Crystal; Symmetry; Method; Result
Y2RhIr; P4/mmm; r2SCAN meta-GGA; "fractional change in magnetic moment per fractional change in volume 4.07; B 127 GPa"
Sc2PdAl3; R-3m; r2SCAN meta-GGA; "interband ε_2 at 3 eV 8.6; interband ε_2 at 5 eV 13"
Sr2Zn2Al; Immm; r2SCAN meta-GGA; "Bader partial charge averaged over Sr sites 1.25 e; Bader partial charge averaged over Zn sites -1.10 e; Bader partial charge averaged over Al sites -0.31 e"
C10H9ClO3; P-1; r2SCAN+rVV10; "Bader partial charge averaged over C sites 0.22 e; Bader partial charge averaged over H sites 0.21 e; Bader partial charge averaged over O sites -1.24 e; Bader partial charge averaged over Cl sites -0.31 e"
Li3CuAt4; I-42m; HSE06 hybrid DFT; "calculated smallest direct gap 3.20 eV; calculated band gap including spin-orbit coupling 2.39 eV; calculated direct band gap with SOC 2.39 eV"
La4SnAsTe2; P2/m; r2SCAN+rVV10; "Drude plasma frequency 3.06 eV; rms electron group velocity at E_F 6.25 ×10⁵ m/s; λ × ρ_0 32.9 ×10⁻¹⁶ Ω m²; lowest plasma frequency ω_p 2.98 eV; maximum plasma frequency 3.10 eV; figure of merit ρλ along the optimal transport axis 32.0 ×10⁻¹⁶ Ω m²"
Hf3AuC; Pm-3m; r2SCAN meta-GGA; "orbital-resolved DOS at E_F for Hf 5d (eV⁻¹ per Hf atom) 0.47; orbital-resolved DOS at E_F for Au 5d (eV⁻¹ per Au atom) 0.17; orbital-resolved DOS at E_F for C 2p (eV⁻¹ per C atom) 0.067"
C13H8BrNO3S; P-1; r2SCAN+rVV10; "effective mass of holes in the a direction 0.81 mₑ; m_h* (8° from b*) 16 mₑ; hole mass 11° off the c-axis 39 mₑ"
ZrAgZn; P-6m2; r2SCAN meta-GGA; "ε′(633 nm) -14; imaginary part of the dielectric function at 633 nm 28"
ScRuPtIn; F-43m; r2SCAN meta-GGA; "orbital-resolved DOS at E_F for Sc 3d (eV⁻¹ per Sc atom) 0.12; orbital-resolved DOS at E_F for Ru 4d (eV⁻¹ per Ru atom) 0.23; orbital-resolved DOS at E_F for Pt 5d (eV⁻¹ per Pt atom) 0.079; orbital-resolved DOS at E_F for In 5s (eV⁻¹ per In atom) 0.002; orbital-resolved DOS at E_F for In 5p (eV⁻¹ per In atom) 0.086"
Ge(PO4)F; Pnma; r2SCAN meta-GGA; "C11 237 GPa; C12 45.8 GPa; C13 38.2 GPa; C22 385 GPa; C23 61.1 GPa; C33 105 GPa"
Ba2NiCuN; P4/mmm; r2SCAN meta-GGA; "shear modulus 28.3 GPa; Young's modulus 73.0 GPa; Poisson ratio (ν) 0.29; density ρ 5.90 g/cm^3; B 55.5 GPa; universal elastic anisotropy (A_U) 1.8"